DFT results

Formula & Symmetry & System & Theory & Remark & Result \\
\hline
F-43m 3C-SiC with Mg impurities filling 6.25% of the Si sites (N_Mg = 3.0×10²¹ cm⁻³) & - & periodically doped with neutral impurities, r2SCAN cell parameters from before doping, excluding SOC & TASK on r²SCAN geometries & not checked against measurements & theoretical intrinsic band gap of the host material 1.990 eV \\
elementary step SiH3Cl* → SiH2Cl* + H* on NiSi(111) (Ni/Si termination) precovered with 1.9 cyclopentadienyl (Cp) per nm² & - & surface cell area 1.54 nm² & harmonic transition-state theory on r²SCAN+rVV10//rev-vdW-DF2 & the same calculation in rev-vdW-DF2 missed its lab check on clean surfaces' barriers; the surface itself rearranges & base-10 logarithm of the per-site reverse rate constant in s⁻¹ at 300 °C and unit coverages 0.7; log10 of the reactive sticking probability at 300 °C, assuming no blocking by the layer -0.1 \\
tetragonal HfSiO4 & I4_1/amd & P(Si)-La(Hf) complex, charge -1, spin 1/2, about C1 symmetry, nucleus: Hf with 8 O at 2.11 to 2.27 Å, 3.68 Å from the atom with the most spin & hybrid DFT (HSE06) & this charge is never the stable one & Voronoi spin population of the atom 0.007 electrons; Nd↑ − Nd↓ in the atom's PAW sphere 0.006 electrons \\
a-HfO2 dosed with 2.5 HCl per nm², starting from the bare surface & - & recoil ejection of Hf from the surface, kick along the outward normal to the Hf atom, which has 5 Hf-O and 2 Hf-Cl bonds to the surface and lies 1.56 Å below the highest atom, 1.19 nm² cell at 0 K, one trajectory after a recoil of 19.06 eV, the departing fragment being the kicked atoms with any ligands that hung on them, less any that have broken away & r²SCAN molecular dynamics & may be off, as the trajectory didn't conserve energy well; a learned potential made the glass & retarding force on the leaving fragment at 11.8 fs 5.33 eV/Å; retarding force on the leaving fragment at 23.8 fs 5.71 eV/Å; retarding force on the leaving fragment at 37.3 fs 5.91 eV/Å; retarding force on the leaving fragment at 52.3 fs 6.97 eV/Å; retarding force on the leaving fragment at 70.3 fs 6.16 eV/Å; retarding force on the leaving fragment at 95.8 fs 3.92 eV/Å \\
HfZrO4 & Pc & Sr(Hf)-N(O) complex, atomically ordered alloy, global-minimum geometry for each charge state q & hybrid DFT (HSE06) & the supercell may bias an open shell's anisotropy; not checked against measurements & (+1/0) charge transition level above the VBM at -1.5% hydrostatic volume change 2.218 eV; (+1/0) charge transition level above the VBM at +1.5% hydrostatic volume change 2.144 eV; CTL (+1/0) referenced to the valence band edge, -2% in-plane biaxial strain on (001) 2.295 eV; CTL (+1/0) referenced to the valence band edge, +2% in-plane biaxial strain on (001) 2.092 eV; (+1/0) charge transition level above the VBM at -1% strain under uniaxial stress along [100] 2.176 eV; (+1/0) charge transition level above the VBM at +1% strain under uniaxial stress along [100] 2.181 eV \\
bilayer of H-MoSeTe (Te-Mo-Se from the bottom) on H-MoSeTe (Se-Mo-Te from the bottom) in AbA CbC stacking & - & bottom-up stacking notation, uppercase anions & rev-vdW-DF2 & not checked against measurements & interlayer C-mode frequency (rigid-layer approximation) 7.3 cm-1; layer-breathing phonon frequency with the layers treated as rigid 23.6 cm-1 \\
a-InGaZnO (In:Ga:Zn = 1:1:2) & - & O atom (bonded to 1 Ga and 3 Zn at 1.85 to 2.34 Å), quenched sample no. 7, free of defects & DFT (r2SCAN) & such values missed their lab check; a learned potential made the glass & ¹⁷O C_Q 3.23 MHz; asymmetry ηQ of the quadrupole coupling tensor 0.51 \\
amorphous InGaO_x (In/Ga = 3/1) & - & O atom (bonded to 2 In and 1 Ga; 3.45 Å from the defect) at interstitial H (charge -1; as a hydroxyl; nearest metals Ga at 2.4 Å, In at 2.4 Å, In at 2.5 Å, In at 2.7 Å and In at 3.5 Å) & DFT (r2SCAN) & not checked against measurements; a learned potential made the glass; metals trap two of the electrons, and in HSE06 such forms are almost never as stable as charge +1; includes a lasting rearrangement of the glass; without the cell's charged background, about 0.2 eV higher per unit of positive charge; with the core hole its sign may differ & initial-state O 1s core-level binding energy shift relative to the O average in the defect-free film -0.10 eV; O 1s binding energy shift without final-state effects, relative to the same atom in the absence of the defect 0.19 eV \\
hexagonal MoP & P-6m2 & Ni(P) defect & RPBE on r²SCAN geometries & not checked against measurements & Ni impurity formation energy, referenced to bulk Ni and bulk P 2.34 eV \\
monoclinic (P21/c) Hf0.5Zr0.5O2 with Sc on 6.25% of the cation sites and P on 6.25% of the cation sites & - & stress-free, one quasi-random Hf14Zr14Sc2P2O64 cell & r²SCAN+rVV10 & not checked against measurements & ΔE vs. Pca2_1 -46.8 meV per formula unit \\
interstitial O2 molecule in amorphous In-Ga-Zn oxide (In:Ga:Zn = 2:1:3) & - & charge -2, as a peroxide ion, with O bonded to In at 2.17 Å, In at 2.22 Å, and O bonded to Zn at 1.93 Å, In at 2.16 Å & DFT (r2SCAN) & a learned potential made the glass & O–O bond length 1.477 Å; highest harmonic wavenumber of the defect with the host atoms frozen 892 cm-1; average Bader charge of those O atoms -0.70 e \\
interstitial H near the interface of SiO2 on the polar faces of 4H-SiC (model 3) & - & 1.4 Å into the amorphous SiO2 from interface 1, the Si face, (0001), of 4H-SiC against SiO2, bonded to 1 C at charge +1, bonded to 1 C at charge -1 & hybrid DFT (HSE06) & one site in one model; its rebonding leaves an atom further out short of a bond; this method missed its lab check & trap energy ET − EV for the 0/-1 transition, with respect to the a-SiO2 valence band 5.33 eV; EC − Et (0/-1, a-SiO2) 2.14 eV \\